Calculated properties

[r2SCAN+rVV10] KY2InSe4 [P2/m]: shear modulus = 26 GPa, Young's modulus = 66 GPa
[DFT (r2SCAN)] CsPt3Ga4 [P4/mmm]: shear modulus = 13.5 GPa, Young's modulus = 36 GPa
[r2SCAN+U] NiTeO3 [R-3]: shear modulus = 20 GPa, Young's modulus = 49 GPa
[DFT (r2SCAN)] TiCuAg2 [P4/nmm]: shear modulus = 39 GPa, Young's modulus = 105 GPa
[DFT (r2SCAN)] CaAl2GeO6 [P-1]: shear modulus = 78 GPa, Young's modulus = 198 GPa
[DFT (r2SCAN)] Ca2LaMg2Ge2O8(AsO4) [I41/acd]: shear modulus = 68 GPa, Young's modulus = 174 GPa
[DFT (r2SCAN)] MgZn4S5 [I-4m2]: shear modulus = 32 GPa, Young's modulus = 83 GPa
[DFT (PBEsol)] La3AuN [Cmcm]: shear modulus = 18 GPa, Young's modulus = 50 GPa